Computed values

Task: estimate the ωB97M-V/SMD//B3LYP-D4 with no outer waters result for [Ru(C₂H₈N₂)(OH)(H₂O)₃]⁺(aq) (octahedral, singlet, ligand bound by 2 amine N; ligand, in any protonation state: ethylenediamine).
Answer: Ru–N(amine) Wiberg bond index 0.43, WBO(Ru–OH) 0.45 and ruthenium–water Wiberg bond order (WBO) 0.22